Calculated properties

| Compound | Space group | System | Functional | Remark | Result |
|---|---|---|---|---|---|
| monoclinic ZrO₂ | - | interstitial As atom (Asᵢ), in the lowest form on its migration path | DFT-r2SCAN | not checked against measurements | minimum principal component of the elastic dipole tensor, charge state -1, Fermi level at the valence band maximum (positive for expansion) 7.7 eV; median eigenvalue of Pij for q = -1 and EF = Ev (positive = lattice expansion) 17.2 eV; largest principal elastic dipole component, q = -1, Fermi level referenced to and set at the VBM (positive sign for lattice dilation) 28.1 eV |
| HfO₂ in the polar orthorhombic Pca2_1 structure with Gd replacing 12.5% and Si replacing 6.25% of the cations, charge-balanced by vacancies on 3.12% of the O sites | - | stress-free, one quasi-random Hf26Gd4Si2O62 cell | r²SCAN+rVV10 | the polar phase is strongly distorted | density 9.586 g/cc; effective frequency of the polar lattice vibrations 219 1/cm |
| NH₂⁻ formation from SiF₂(NH₂)₂ by gas-phase DEA with loss of neutral SiF₂(NH₂) | - | - | B2GP-PLYP-D3(BJ)//ωB97X-D3(BJ) | not checked against measurements | thermodynamic energy threshold E_thr at 0 K 4.33 eV |
| bare (110)-oriented tungsten surface | - | Cl atom (in Cl3Hf; bonded to Hf, and to W of the surface; one of 2 alike) of the adsorbed product of the step HfCl4 → HfCl3* + Cl*, coverage 0.88 per nm² | RPBE ΔSCF on r²SCAN+rVV10 geometries | its lab check passed, but had no case like this; the product may have lower forms | Cl 2p3/2 XPS peak position on a Fermi-referenced binding-energy scale calibrated with one measured line 199.19 eV |
| amorphous InGaZnO4 of low density (5.24 g/cm³) | - | Ga atom (with a share of the trapped electrons; neighbours O at 1.86, 1.89 and 1.90 Å; nearest metal In at 2.64 Å; 4.2 Å from the defect) at interstitial H (charge -1; as a hydroxyl; nearest metals Zn at 2.5 Å, Ga at 2.5 Å, In at 2.6 Å, In at 2.7 Å and Zn at 3.0 Å) | LAK ΔSCF on r²SCAN geometries | not checked against measurements; a learned potential made the glass; metals trap two of the electrons, and in HSE06 such forms are almost never as stable as charge +1; includes a lasting rearrangement of the glass; without the cell's charged background, about 0.2 eV higher per unit of positive charge | Ga 2p XPS binding energy shift vs. the mean over Ga atoms in the defect-free film -0.30 eV |
| HfO₂ film on the In-terminated InP(001) substrate | - | model's 3 Hf atoms bonded to eight O in the amorphous HfO2 in a stack | PBEsol on HSE06 geometries | atoms' shifts narrowly missed their lab check; one small model of the interface; the frozen core made Hf's shifts 21% too large in test molecules | mean Hf 4f chemical shift (initial state) from the average binding energy in the bulk-like region of the amorphous HfO₂ 0.01 eV; lower end of the range of initial-state Hf 4f binding energy shifts from the average line inside the amorphous HfO₂ 0.00 eV; maximum Hf 4f binding-energy shift in the initial-state approximation, referenced to the mean in the amorphous HfO₂ interior 0.02 eV |
| monoclinic Ga₂O₃ | - | Ni at the Ga position (Ni_{Ga}), charge -1, spin 1, on the Ga site with 6 O at a mean 2.00 Å, about Cs symmetry, nucleus: Ga with 6 O at 1.95 to 2.09 Å, 3.06 Å from the atom with the most spin, mean of 2 alike | DFT-HSE06 | - | ⁶⁹Ga quadrupolar coupling constant CQ 12.4 MHz; asymmetry parameter η 0.16; integrated spin magnetization in the atom's Voronoi volume -0.001 electrons; spin-up minus spin-down s occupation in the atom's PAW sphere -0.001 electrons |
| gas-phase dissociative ionization e⁻ + NEt3 → NEt2⁺ (rearranged) + C2H5 + 2 e⁻ | - | parent molecule: triethylamine | B2GP-PLYP-D3(BJ)//ωB97X-D3(BJ) | this method's mean absolute error is over its lab check's limit | thermodynamic energy threshold E_thr at 0 K 8.12 eV |
| Al₂Pt | #225 | fluorite-type structure, in tension along [110], other stresses relaxed | DFT-r2SCAN | - | true stress in tension at 1% strain 1.33 GPa; true stress in tension at 2.5% strain 3.53 GPa; true stress in tension at 5% strain 7.57 GPa; true stress in tension at 7.5% strain 11.8 GPa; true stress in tension at 10% strain 15.6 GPa; true stress in tension at 12.5% strain 19.0 GPa |
| MoSi₂(101̄1) surface reaction SiBr₂I₂* → SiBr₂I* + I* (hexagonal crystal structure, Si-terminated slab) | - | - | optB88-vdW//rev-vdW-DF2 | not checked against measurements; the surface itself rearranges | reaction energy at infinite separation of the adsorbed species -1.35 eV |
| amorphous multicomponent oxide with In, Ga and Zn cations in a mole ratio of 2:2:1 | - | In atom (bonded to 5 O; 3.32 Å from the defect) at interstitial H (charge +1; as a hydroxyl; nearest metals Zn at 2.3 Å, In at 2.5 Å, Zn at 2.6 Å, In at 2.6 Å and In at 2.8 Å) | DFT-r2SCAN | not checked against measurements; a learned potential made the glass; without the cell's charged background, about 0.2 eV higher per unit of positive charge; with the core hole its sign may differ | ΔEB(In 1s, initial state) with respect to the pristine-film In average 0.14 eV; In 1s binding energy shift without final-state effects, relative to the same atom in the absence of the defect 0.04 eV |
| H-covered 4H-SiC(0001̄) surface with steps one bilayer high | - | reaction H* + H* → H2(g) (recombinative desorption) at two neighbouring atoms of a step's edge (Si-H and Si-H), 2.62 nm² cell | ωB97M-V//r²SCAN+rVV10 | not checked against measurements | reaction energy to the adsorbed products, before desorption 3.59 eV |